According to PET-OMat-S (machine-learned potential), HgGa4P4Te (space group R3m) (-3.6% (0001) biaxial strain) has a strain energy per atom of 24.94 meV per atom and an avg. in-plane stress (+ = tension) of -4.997 GPa.

At the DFT-LDA level, Sn3Si2Ge (space group Imm2) (-1.5% (001) biaxial strain) shows a strain energy per atom of 4.369 meV per atom and an avg. in-plane stress (+ = tension) of -1.804 GPa.

According to GGA-PBEsol, AgSeO3 (space group P21/m) (+1.5% (001) biaxial strain) has a strain energy per atom of 2.156 meV per atom and an avg. in-plane stress (+ = tension) of 1.860 GPa.

At the PET-OMat-S+D3(BJ) (machine-learned potential) level, lead fluoride (PbF4) (space group I4/mmm) (+1.5% (001) biaxial strain) shows a strain energy per atom of 4.268 meV per atom and an avg. in-plane stress (+ = tension) of 2.864 GPa.

At the r²SCAN level, SiN2 (space group Pa-3) (+0.5% uniaxial strain along [110]) shows a strain energy per atom of 0.472 meV per atom and a uniaxial stress (+ tensile, − compressive) of 4.130 GPa.

At the DFT-LDA level, Ag2ZnSiSSe3 (space group Cm) (-0.8% (100) biaxial strain) shows a strain energy per atom of 0.995 meV per atom and an avg. in-plane stress (+ = tension) of -0.899 GPa.

According to r²SCAN, Pb2SeTe (space group R-3m) (+1.5% (0001) biaxial strain) has a strain energy per atom of 2.978 meV per atom and an avg. in-plane stress (+ = tension) of 0.979 GPa.

At the r²SCAN level, Pb2Sn2Se2TeS (space group Cm) (+1.6% axial strain along [010] at fixed cross-section) shows a strain energy per atom of 1.748 meV per atom and a uniaxial stress (+ tensile, − compressive) of 1.180 GPa.

At the DFT-LDA level, NbPtGa (space group F-43m) (-1% uniaxial strain along [001]) shows a strain energy per atom of 0.827 meV per atom and a uniaxial stress (+ tensile, − compressive) of -1.466 GPa.

According to rVV10, Ga6Se5S (space group P3m1) (+2.4% axial strain along [1-100] at fixed cross-section) has a strain energy per atom of 3.839 meV per atom and a uniaxial stress (+ tensile, − compressive) of 1.999 GPa.

According to PET-OMAD-S (machine-learned potential), Bi2Ti4O11 (space group C2/m) (-0.5% uniaxial strain along [010]) has a strain energy per atom of 0.230 meV per atom and a uniaxial stress (+ tensile, − compressive) of -1.236 GPa.

According to MACE-MPA-0 (machine-learned potential), SnSiO4 (space group Cmmm) ((010) biaxial strain, ε_∥ = +3%, ε_⊥ = 0) has a strain energy per atom of 36.52 meV per atom and an avg. in-plane stress (+ = tension) of 17.62 GPa.

At the SevenNet-0 (machine-learned potential) level, luzonite-type InGa3N4 ([110] axis strained uniaxially by +2%) shows a strain energy per atom of 3.041 meV per atom and a uniaxial stress (+ tensile, − compressive) of 3.800 GPa.

According to HSEsol, Pt2Cu5Ni intermetallic (space group I4/mmm) ((100) biaxial strain, ε_∥ = +2%, ε_⊥ = 0) has a strain energy per atom of 12.44 meV per atom and an avg. in-plane stress (+ = tension) of 7.737 GPa.

According to PET-MAD-S 1.6+D3(BJ) (machine-learned potential), indium selenide (InSe) (space group C2/m) ((100) biaxial strain, ε_∥ = +1.5%, ε_⊥ = 0) (remark: doubtful: it relaxed to a cell whose proportions differ from the given one's by over 8%) has a strain energy per atom of 2.804 meV per atom and an avg. in-plane stress (+ = tension) of 1.066 GPa.

According to PET-OMat-S (machine-learned potential), Fe5Ga intermetallic (space group C2/m) ([010] axis strained uniaxially by +0.8%) has a strain energy per atom of 0.441 meV per atom and a uniaxial stress (+ tensile, − compressive) of 1.487 GPa.

At the PET-OMat-S (machine-learned potential) level, lanthanum yttrium oxide (LaYO3) (space group P3m1) (-0.75% (0001) biaxial strain) shows a strain energy per atom of 1.302 meV per atom and an avg. in-plane stress (+ = tension) of -1.869 GPa.

At the GGA-PBEsol level, GaAl2PAs2 (space group P3m1) (-1.2% (0001) biaxial strain) shows a strain energy per atom of 3.588 meV per atom and an avg. in-plane stress (+ = tension) of -2.120 GPa.

At the r²SCAN+rVV10 level, hafnium zirconium selenide (HfZr4Se10) (space group P-3m1) ([11-20] axis strained uniaxially by +3%) shows a strain energy per atom of 7.574 meV per atom and a uniaxial stress (+ tensile, − compressive) of 3.105 GPa.

According to r²SCAN, cubic spinel CdIn2O4 ([001] axis strained uniaxially by +0.5%) has a strain energy per atom of 0.094 meV per atom and a uniaxial stress (+ tensile, − compressive) of 0.435 GPa.

At the OFR2 level, MgZn4S3Se2 (space group R3m) (+3.6% uniaxial strain along [1-100]) shows a strain energy per atom of 5.675 meV per atom and a uniaxial stress (+ tensile, − compressive) of 2.834 GPa.

At the PET-OMat-S (machine-learned potential) level, lithium oxide (LiO) (space group P-6m2) ([0001], [11-20] shear strain component = +3%) shows a strain energy per atom of 0.131 meV per atom and a shearing stress of 0.153 GPa.

At the rev-vdW-DF2 level, TlNbOBr4 (space group C2) ([010], [100] shear strain component = +1.8%) shows a strain energy per atom of 0.332 meV per atom and a shearing stress of 0.213 GPa.

At the Hartree-Fock level, In2Ga2PAs3 (space group R3m) (+1% (10-10) biaxial strain) shows a strain energy per atom of 2.834 meV per atom and an avg. in-plane stress (+ = tension) of 1.700 GPa.